Calculations on one O atom on free-standing monolayer 1H-WSe2 with two Se vacancies, one in each face and as close as they can be with r2SCAN+rVV10 (remark: r2SCAN+rVV10 missed the one such barrier measured; bonds of the sheet break open; only between two bound sites, not for getting free; assumes that the spin changes freely; leaving the opening costs more) yield a barrier to cross the sheet from the site where it first adsorbs of 1.57 eV.

Calculations on Li_Ga-Sc_Ga in gallium(III) nitride (charge 0, spin 1, about Cs symmetry, nucleus: Sc with 4 N at 2.02 to 2.11 Å, part of the defect, 4.61 Å from the atom with the most spin) with r2SCAN on HSE06 geometries (remark: not checked against measurements; the sign means little, as η is near 1) yield an eQV_zz/h at the ⁴⁵Sc nucleus of -10.8 MHz.

With r2SCAN, we obtain for one impact of a neutral 75 eV Ar atom on clean Ru(0001) surface (at normal incidence, aiming point 0.1 Å from the highest Ru atom, line of incidence 0.10 Å from surface Ru and 1.48 Å from Ru at a depth of 2.0 Å, substrate at 0 K, when the force on the projectile peaks) (remark: not checked against measurements; one trajectory, not a mean) a system potential energy measured from that of the unperturbed target and the free projectile of 55.27 eV.

With PBEsol, we obtain for the band of the O-H stretch of hydrogen-bonded OH bonded to two Hf (one mode per cell) at the reacting site before the step O-H* + MoO2Cl2 → O-MoO2Cl* + HCl on a-HfO₂ surface at a coverage of 6.7 OH/nm² (1.2 nm² per periodic cell) (remark: not checked against measurements; one small patch, and a learned potential made the glass) an I_IR per cell (E ⊥ surface) of 9.2 km/mol.

Calculations on an O atom (neighbours Ga at 1.92 Å (which has 4 O), Zn at 2.13 Å (4 O), In at 2.14 Å (6 O), In at 2.16 Å (5 O); 3.77 Å from the defect) at an O vacancy holding two H (charge 0; as two H on metals; the missing O was bonded to 2 Ga and 1 Zn; nearest metals Ga at 1.8 Å, Ga at 2.4 Å, Zn at 2.6 Å, Ga at 3.0 Å and Ga at 3.6 Å) in amorphous InGaZnO_x (In/Ga/Zn molar ratio 1/4/1) with LAK on r2SCAN geometries (remark: such values missed their lab check; a learned potential made the glass; includes a lasting rearrangement of the glass) yield a ¹⁷O quadrupole coupling constant (C_Q) of 2.66 MHz and an electric-field-gradient (EFG) asymmetry η of 0.05.

With RPBE + harmonic transition-state theory on rescaled rev-vdW-DF2 geometries and vibrations, we obtain for inward diffusion of H at the Si-terminated hexagonal MoSi2(10-11) surface (the most weakly bound atom of an adsorbed layer of 9.8 H atoms/nm² (7 per cell), with the others left on the surface, from its most stable site on the surface to that up to 2.15 Å deep, no tunneling) (remark: not checked against measurements) a log10 k (k in s⁻¹) at 200 °C of -1.0, a log10 k (k in s⁻¹) at 300 °C of 1.5 and a log10 k (k in s⁻¹) at 400 °C of 3.2.

With ωB97M-V/C-PCM//B3LYP-D4, we obtain for the aqueous cleavage of the Si-O bond of Si(CH=CH2)(CH3)2-OSiH3 (a cluster model of a silylated oxide or low-k film) by OH⁻ (3 extra explicit H2O, [etchant] = 1 M, associative pathway) (remark: this method missed its lab check) a ΔG‡(25 °C, largest rise from reactants or any earlier minimum) of 63.8 kJ/mol and a common logarithm of the transition-state theory (TST) rate per bond per second in 1 molar etchant at 25 °C of 1.6.

Calculations on the aqueous equilibrium [Bi(C2H8NO)(OH)(H2O)5]³⁺ ⇌ [Bi(C2H7NO)(OH)(H2O)3]²⁺ + 2 H2O + H⁺ (ligand, in any protonation state: ethanolamine) with ωB97M-V/SMD//B3LYP-D4 with no outer waters and a literature proton hydration energy (remark: this method missed its lab check; the method's mean absolute error on like measurements is 4.1 log units) yield an acid dissociation constant (pKa) at 25 °C of -5.2 and a standard free energy of reaction (ΔG°_r, 25 °C) of -29.5 kJ/mol.

With HSE06, we obtain for the point defect Ba_Nb in ζ-niobia (chemical potentials referenced to the elemental phases) (remark: a hybrid suits this metal reservoir poorly; not checked against measurements) a formation energy (E_F = E_g/2) of 6.16 eV, a most stable charge state with the Fermi level at midgap of -1 e, a formation energy in the +3 charge state with the Fermi level at the valence band maximum of 2.42 eV, a formation energy in the +1 charge state with the Fermi level at the valence band maximum of 4.96 eV, a formation energy in the 0 charge state with the Fermi level at the valence band maximum of 6.42 eV and a formation energy in the -1 charge state with the Fermi level at the valence band maximum of 8.20 eV.

With HSE06 on r2SCAN geometries, we obtain for Bi substituting for Ge at the 90° Shockley partial in germanium (Fd3̄m, No. 227) (Burgers vector 1/6⟨112⟩, line along ⟨110⟩, glide plane (111), core structure: glide set, with the double-period reconstruction, one defect per 16.1 Å of line) (remark: the same calculation in r2SCAN missed its lab check in Si; an electronic state is unsure) a binding energy to the dislocation (positive = attractive) at a Fermi level 0.04 eV above the VBM of 0.36 eV and a binding energy to the dislocation (positive = attractive) at a Fermi level 0.61 eV above the VBM of 0.40 eV.

With TASK on r2SCAN+rVV10 geometries, we obtain for a short-circuited TiN(111)/Hf₀.₅Zr₀.₅O₂(001)/TiN(111) capacitor with a polar Pca2_1 film and N-terminated electrodes (8 cation planes thick, ordered alloy, rock-salt TiN strained to fit the film, abrupt single-domain model, polarization counted from cubic fluorite, with 1 O removed for each outermost cation at its top interface, polarized toward the top interface) (remark: not checked against measurements; an electrode reconstructed; an electrode reconstructed in the reference capacitor) a top-interface CBO shift from the stoichiometric-interface value of -4.03 eV.

Calculations on the point defect As_O in cubic indium sesquioxide (M_tot = 1 μ_B at q = +4, M_tot = 0 μ_B at q = +3) with HISS + one-dimensional multiphonon theory with HSE06 coupling (remark: it has rearranged away from the named sites; one charge is never the lowest (negative U); from an extrapolated curve; such values missed their lab check badly, and real capture can be far faster) yield a direct nonradiative multiphonon electron capture cross section at T = 300 K, initial charge state +4 of 1.1e-14 cm².

With r2SCAN with half a core hole, we obtain for an O atom (neighbours Zn at 1.88 Å (which has 3 O), Zn at 1.93 Å (5 O), Zn at 1.94 Å (4 O); 3.32 Å from the defect) at an O vacancy (charge 0; the missing O was bonded to 2 In and 2 Zn; nearest metals Zn at 1.7 Å, In at 2.0 Å, In at 2.1 Å, Zn at 2.4 Å and In at 3.2 Å) in amorphous InGaZnO_x (In/Ga/Zn molar ratio 1/1/2) (remark: such values missed their lab check; a learned potential made the glass) a ΔE_onset (O K-edge XAS, relative to the same atom without the defect) of -0.34 eV and an O K-edge NEXAFS centroid shift referenced to the same atom without the defect of 0.24 eV.

Calculations on ZnO:Bi (P63mc, [Bi] = 1.2×10²¹ cm⁻³, 2.78% of Zn sites) (periodic charge-neutral doping, pristine r2SCAN lattice constants, SOC not included) with HSE06 on r2SCAN geometries (remark: not checked against measurements) yield a cell volume times rms matrix element of the dopant potential between conduction states separated by 0.60 Å⁻¹ and lying 1.05 eV from the band edge of 170 eV Å³.

With ωB97M-V//ωB97X-D3(BJ), we obtain for the abstraction Al(C₂H₅)₃(g) + NH₂(g) → Al(CH₃CH)(C₂H₅)₂(g) + NH₃(g) an Eckart-barrier tunneling enhancement factor at the highest saddle point at 100 °C of 1, an Eckart-barrier tunneling enhancement factor at the highest saddle point at 200 °C of 1, an Eckart-barrier tunneling enhancement factor at the highest saddle point at 300 °C of 1 and an Eckart-barrier tunneling enhancement factor at the highest saddle point at 400 °C of 1.

With PBEsol on HSE06 geometries, we obtain for Ge on Si's site next to interstitial Cu in alpha-quartz SiO2 (P3221) (charge 0, spin 1/2, about C1 symmetry) (remark: this charge is never the stable one) a net unpaired spin on all copper atoms combined of 0.31 electrons, a net unpaired spin on all germanium atoms combined of 0.22 electrons, a net unpaired spin on all oxygen atoms combined of 0.45 electrons and a net unpaired spin on all silicon atoms combined of 0.02 electrons.

Calculations on a bilayer of GaSe-type Ga2SeTe (Te-Ga-Ga-Se from the bottom) on ZrSe2 in AbC AccA stacking (registry given bottom first, anions in caps, strained to a shared lattice constant a) with rev-vdW-DF2 (remark: not checked against measurements; rough, as the gap is nearly or fully closed) yield a potential step ΔV (upper minus lower vacuum) of 0.4 mV, a rigid-layer shear mode frequency of 15.3 cm-1 and an interlayer breathing frequency ω_LB in the rigid-layer model of 29.1 cm-1.

Calculations on F/NiAl(110) (single adatom, bare surface) with r2SCAN+rVV10 yield a d_TS(ad–Al), shortest, lowest-barrier hop of 1.74 angstrom, a height above the topmost atom of the clean surface at the saddle point of the lowest-barrier hop of 1.57 angstrom, a Bader charge at the transition state for the most favourable hop of -0.92 e and a size of the adatom's Hirshfeld spin moment at the activated state of the easiest hop of 0.00 Bohr magnetons.

Calculations on La interstitial in a-W₃₉Si₂₃N₃₈ (relaxed from the largest voids, site-averaged) with r2SCAN (remark: not checked against measurements; a learned potential made the glass; the glass settled further at some sites; an estimate, as the glass settled further at some sites) yield a solution energy with bulk lanthanum as the reference state of -2.30 eV.

Calculations on the reaction CH* → C* + H* on Ni-terminated δ-Ni2Si(100) (axes b < a < c) precovered with 13.4 Si per nm² (slab cell with a surface area of 1.05 nm²) with rev-vdW-DF2 (remark: not checked against measurements; the surface itself rearranges) yield a Δ_rE for separately adsorbed species of 0.53 eV.

Calculations on the gas-phase ligand exchange Sc(Me-amd)Cp2 + SiH2Cl2 → ScCp2Cl + SiH2ClN(C(CH3)(NCH3))(CH3) (Me-amd: N,N'-dimethylacetamidinate) with r2SCAN-D4//ωB97X-D3(BJ) (remark: not checked against measurements) yield a TS enthalpy at 298 K relative to separated reactants (singlet pathway, step 1 of 2) of -4.4 kJ/mol.

With DD-PBE0 on HSE06 geometries, we obtain for the point defect Pt_Al in aluminum nitride (charge state +1, S = 1, approximately C_3v symmetry) a net unpaired spin on all aluminum atoms combined of 0.10 electrons, a net unpaired spin on all nitrogen atoms combined of 1.00 electrons and a net unpaired spin on all platinum atoms combined of 0.90 electrons.

Calculations on the reaction H2(g) + C2H5* → H* + C2H6(g) (exchange with a surface group; the molecule's H atom bonds to the surface group's C atom, and the rest of the molecule stays on the surface) at a surface In atom on otherwise clean InN(10-10) (a neighbouring N bears H, 1.61 nm² cell) with rev-vdW-DF2//r2SCAN+rVV10 (remark: not checked against measurements) yield a ΔE_ads before reaction (negative if bound) of -0.10 eV, a reaction energy with both reactants and products at infinite separation of 0.16 eV, a pre-desorption reaction energy, from separated reactants to adsorbed products of -0.13 eV and a product desorption energy of 0.29 eV.

Calculations on the point defect C_La in A-type lanthanum(III) oxide (M_tot = 0 μ_B at q = +1, M_tot = 1 μ_B at q = 0) with r2SCAN (remark: one charge is never the lowest (negative U); the host also self-traps holes; such values missed their lab check) yield a 0 K emission peak width (FWHM) for capture of a VBM hole by the 0 charge state of 0.45 eV.